Calculations on the Ti-Nb-Ru compound Ti₂Nb₂Ru (space group I4/mmm) with GGA-PBEsol yield a lowest optical phonon at the zone centre (negative if imaginary) of 102.8 cm⁻¹.
Calculations on ordered Mg₀.₅Cd₀.₅Se (space group Pmn2₁) with B3PW91 yield a theoretical smallest direct gap of 2.277 eV.
With PET-MAD-S 1.6+D3(BJ) (machine-learned potential), we obtain for the rubidium iridium sulfide RbIrS₂ (space group R-3m) (remark: without LO-TO splitting) a top optical phonon of 337 cm-1.
With MACE-MPA-0 (machine-learned potential), we obtain for the strontium palladium gold silicide SrPdAuSi₂ (space group I-4m2) a shear modulus (Hill average) of 38.85 GPa, a Young's modulus (Hill average) of 101.4 GPa, an elastic constant C11 of 145.9 GPa, an elastic constant C12 of 35.64 GPa, an elastic constant C13 of 71.23 GPa and an elastic constant C33 of 136.0 GPa.
With r²SCAN, we obtain for Zr₄B₂SbS (space group P-6m2) an electron-phonon coupling constant λ of 0.282.
With PET-OMat-S (machine-learned potential), we obtain for the Sr-Ni-Cu compound SrNiCu₂ (space group R3m) a volume of 19 Å³/atom.
Calculations on the Pt-Cu-Ag-Ga compound Pt₄CuAgGa₂ (space group Cmmm) with GGA-PBEsol (remark: doubtful: the cell and its end members may not have kept one structure) yield an energy of mixing from Pt2CuGa and Pt2AgGa in the I4/mmm structure of 10.47 meV/atom.
Calculations on Ga2AlAsBi2 (space group P3m1) (on the lattice of Ga2AlAsSb2) with r2SCAN+SOC yield a density of states within about 0.2 eV of the Fermi level of 0.048 states/eV per atom.
With GAM, we obtain for Zr2ZnAl3 (space group R-3m) a volume of 17 Å³/atom.
With GGA-PBEsol, we obtain for the hafnium zinc carbide Hf₂ZnC (space group P6₃/mmc) (remark: without LO-TO splitting) a top optical phonon of 594 cm-1.
Calculations on ordered Cs₀.₂₅Rb₀.₇₅CN (space group Fmm2) with N12 yield a bulk modulus of 12 GPa.
Calculations on the Nb-Ru-Rh-Al compound NbRu₃RhAl₃ (space group Amm2) with rSCAN (remark: doubtful: it includes the strain energy of another functional's geometry) yield an energy of formation of -0.8 eV/atom.